crystal, case, functional, remark, "ionisation energy change ΔIE from the bare film (bulk band-edge reference, two-face average) [eV]"
a free-standing (110) film of 8 cation layers cut from monoclinic (P21/c) HfO2, with 3 NH3 taken up on each face per 38 Å² cell, one-shot HSE06 on r²SCAN+rVV10 orbitals and geometries, not checked against measurements; some molecules are loosely bound and turn easily; sensitive to the arrangement of H, -0.71
"slab model of the monoclinic ZrO₂ (111) surface (P21/c, free-standing, 3 cation layers)", with 4 H2O taken up on each face per 49 Å² cell, one-shot HSE06 on r²SCAN+rVV10 orbitals and geometries, not checked against measurements; sensitive to the arrangement of H, -0.85
a free-standing (001) film of 6 cation layers cut from monoclinic (P21/c) Hf0.5Zr0.5O2, "Hf and Zr in alternate planes, with 2 × (O replaced by NH) on each face per 27 Å² cell", one-shot HSE06 on r²SCAN+rVV10 orbitals and geometries, not checked against measurements; sensitive to the arrangement of H, -1.66